Computed values

When the gas-phase fragmentation of precursor ion [NHBr]⁻ (a loose complex) to product ion [NH]⁻ by neutral loss of Br is calculated with ωB97M-V//ωB97X-D3(BJ) (remark: not checked against measurements), the ΔE_diss(0 K) is 3.38 eV.
We ran ωB97M-V//ωB97X-D3(BJ) on the gas-phase dissociation SH(OMe)⁻ → SH⁻ + OCH3 (remark: not checked against measurements) and found that its ΔE_diss(0 K) is 0.47 eV.
We ran ωB97M-V//ωB97X-D3(BJ) on the gas-phase dissociation ZrCp(OH)3⁺ → Zr(OH)3 + Cp⁺ (remark: not checked against measurements) and found that its ΔE_diss(0 K) is 4.06 eV.
When the gas-phase dissociation Rh(MeCp)(C4H6)⁻ (rearranged) → Rh(C4H6)⁻ + MeCp (ligand: butadiene) is calculated with ωB97M-V//ωB97X-D3(BJ) (remark: not checked against measurements; a ground state's spin is unsure; the ion is at best metastable), the ΔE_diss(0 K) is 3.59 eV.
We ran ωB97M-V//ωB97X-D3(BJ) on the gas-phase dissociation AuCl(PH3)⁻ → Au(PH3)⁻ + Cl (remark: not checked against measurements; the ion may have a lower form) and found that its ΔE_diss(0 K) is 3.38 eV.
When the gas-phase fragmentation of the CoS anion to S⁻ and neutral Co is calculated with ωB97M-V//ωB97X-D3(BJ) (remark: not checked against measurements; a ground state's spin is unsure), the ΔE_diss(0 K) is 3.14 eV.
We ran ωB97M-V//ωB97X-D3(BJ) on the gas-phase dissociation W(tBu)Cl5⁻ → W(tBu)Cl4⁻ + Cl (remark: not checked against measurements; far from the other functionals) and found that its ΔE_diss(0 K) is 2.56 eV.
When the gas-phase dissociation GaMe2(hfac)⁺ → GaMe2⁺ + hfac (hfac: hexafluoroacetylacetonato) is calculated with ωB97M-V//ωB97X-D3(BJ) (remark: not checked against measurements), the ΔE_diss(0 K) is 1.74 eV.
When the gas-phase dissociation InMe(OEt)⁻ → In(OEt) + CH3⁻ is calculated with ωB97M-V//ωB97X-D3(BJ) (remark: not checked against measurements), the ΔE_diss(0 K) is 2.38 eV.
We ran ωB97M-V//ωB97X-D3(BJ) on the gas-phase dissociation Si(OH)(OtBu)3⁺ → Si(OH)(OtBu)2⁺ + OtBu (remark: not checked against measurements) and found that its ΔE_diss(0 K) is 2.13 eV.
When the gas-phase dissociation IrCp(CO)(N2)⁺ → IrCp(N2)⁺ + CO is calculated with ωB97M-V//ωB97X-D3(BJ) (remark: not checked against measurements; far from the other functionals), the ΔE_diss(0 K) is 2.28 eV.
We ran ωB97M-V//ωB97X-D3(BJ) on the gas-phase dissociation ScH(NHMe)2⁻ → Sc(NHMe)2⁻ + H (remark: not checked against measurements) and found that its ΔE_diss(0 K) is 2.75 eV.
We ran ωB97M-V//ωB97X-D3(BJ) on the gas-phase dissociation AsH(vinyl)⁺ → AsH⁺ + C2H3 (remark: not checked against measurements) and found that its ΔE_diss(0 K) is 4.37 eV.
We ran ωB97M-V//ωB97X-D3(BJ) on the fragmentation pathway [GaF(OH)]⁺ → Ga(OH) + [F]⁺ (gas phase) (remark: not checked against measurements) and found that its ΔE_diss(0 K) is 12.07 eV.
When NbO2⁻(g) → NbO⁻(g) + O(g) is calculated with ωB97M-V//ωB97X-D3(BJ) (remark: not checked against measurements; spin-contaminated), the ΔE_diss(0 K) is 6.98 eV.
When the gas-phase dissociation Zn(O2CH)2⁻ (rearranged) → Zn(O2CH)⁻ (rearranged) + O2CH is calculated with ωB97M-V//ωB97X-D3(BJ) (remark: not checked against measurements), the ΔE_diss(0 K) is 3.29 eV.
We ran ωB97M-V//ωB97X-D3(BJ) on the gas-phase dissociation IrCp(CO)(NCMe)⁺ → IrCp(CO) + MeCN⁺ (NCMe: acetonitrile) (remark: not checked against measurements; a ground state's spin is unsure) and found that its ΔE_diss(0 K) is 7.50 eV.
When the gas-phase dissociation AlMe(NEt2)⁺ → AlMe⁺ + NEt2 is calculated with ωB97M-V//ωB97X-D3(BJ) (remark: not checked against measurements), the ΔE_diss(0 K) is 4.35 eV.
When the YCl2⁻ + SiH3 dissociation channel of gas-phase Y(SiH3)Cl2⁻ is calculated with ωB97M-V//ωB97X-D3(BJ) (remark: not checked against measurements), the ΔE_diss(0 K) is 2.44 eV.
We ran ωB97M-V//ωB97X-D3(BJ) on the gas-phase dissociation CF3CF2CH3⁻ (much stretched) → CH3CFCF3 + F⁻ (parent molecule: 1,1,1,2,2-pentafluoropropane) (remark: not checked against measurements; the ion is at best metastable) and found that its ΔE_diss(0 K) is 0.85 eV.
We ran ωB97M-V//ωB97X-D3(BJ) on the gas-phase dissociation GaMe2(acac)⁺ → GaMe2 + acac⁺ (rearranged) (acac: acetylacetonato) (remark: not checked against measurements) and found that its ΔE_diss(0 K) is 4.76 eV.
We ran ωB97M-V//ωB97X-D3(BJ) on the gas-phase dissociation HfCl3(NHMe)⁺ → HfCl3⁺ + NHMe (remark: not checked against measurements) and found that its ΔE_diss(0 K) is 3.15 eV.
When the fragmentation pathway [TaCl4I]⁺ → TaCl4 + [I]⁺ (gas phase) is calculated with ωB97M-V//ωB97X-D3(BJ) (remark: not checked against measurements; includes a large, rough spin-orbit shift), the ΔE_diss(0 K) is 3.12 eV.
We ran ωB97M-V//ωB97X-D3(BJ) on CrO3⁻(g) → CrO2⁻(g) + O(g) (remark: not checked against measurements; unsure, as CCSD(T) disagrees; the double hybrid and the other functionals disagree) and found that its ΔE_diss(0 K) is 5.41 eV.
When the gas-phase dissociation AlMe(OEt)⁺ → Al(OEt) + CH3⁺ is calculated with ωB97M-V//ωB97X-D3(BJ) (remark: not checked against measurements), the ΔE_diss(0 K) is 4.79 eV.
When the gas-phase dissociation AcOtBu⁻ (in loosely held pieces) → OtBu + CH3CO⁻ (parent molecule: tert-butyl acetate) is calculated with ωB97M-V//ωB97X-D3(BJ) (remark: not checked against measurements; the ion is at best metastable), the ΔE_diss(0 K) is 3.58 eV.
When the gas-phase dissociation AlCl2(OPh)⁺ → AlCl2⁺ + OPh is calculated with ωB97M-V//ωB97X-D3(BJ) (remark: not checked against measurements), the ΔE_diss(0 K) is 3.62 eV.
When the gas-phase dissociation ZrCl4(NCMe)⁺ → ZrCl4⁺ + MeCN (NCMe: acetonitrile) is calculated with ωB97M-V//ωB97X-D3(BJ) (remark: not checked against measurements), the ΔE_diss(0 K) is 2.37 eV.
When the gas-phase dissociation CoCl2(SMe2)⁺ → CoCl2⁺ + Me2S is calculated with ωB97M-V//ωB97X-D3(BJ) (remark: not checked against measurements; a ground state's spin is unsure), the ΔE_diss(0 K) is 2.69 eV.
When gas-phase cleavage of Ir(C2H4)2⁺ into Ir(C2H4) and C2H4 with charge retention on C2H4 is calculated with ωB97M-V//ωB97X-D3(BJ) (remark: not checked against measurements; a ground state's spin is unsure; the ion may have a lower form), the ΔE_diss(0 K) is 4.88 eV.
We ran ωB97M-V//ωB97X-D3(BJ) on the gas-phase dissociation ScCl2(NEtMe)⁺ (rearranged) → ScCl2⁺ + NEtMe (remark: not checked against measurements) and found that its ΔE_diss(0 K) is 3.01 eV.
We ran ωB97M-V//ωB97X-D3(BJ) on the WO⁻ + NH2 dissociation channel of gas-phase WO(NH2)⁻ (remark: not checked against measurements; a ground state's spin is unsure) and found that its ΔE_diss(0 K) is 4.20 eV.